Computed values

Crystal & Symmetry & Method & Ionisation energy [eV] \\
\hline
(010) K$_2$SrCdSb$_2$ surface & Pmc2$_1$ & r²SCAN+rVV10 & 2.03 \\